When CsCaPuBr6 (P-31c) is calculated with r2SCAN+rVV10, the ΔH_f is -2.07 eV/atom.
When Cs2KUCl6 (Fm-3m) is calculated with r2SCAN+U, the ΔH_f is -2.29 eV/atom.
We ran r²SCAN on Sr2PdAgIn4 (Amm2) and found that its ΔH_f is -0.56 eV/atom.
We ran r²SCAN on CaY2SnN (P4/mmm) and found that its ΔH_f is -1.19 eV/atom.
When K3Rh2IrO6 (C2/m) is calculated with r²SCAN, the ΔH_f is -1.23 eV/atom.
When ZnGa12Al6 (R-3) is calculated with r²SCAN, the ΔH_f is 0.12 eV/atom.
When MnIrSe4 (P2/m) is calculated with r2SCAN+rVV10, the ΔH_f is -0.49 eV/atom.
When Mn4Ni5Si3 (Amm2) is calculated with r²SCAN, the ΔH_f is -0.45 eV/atom.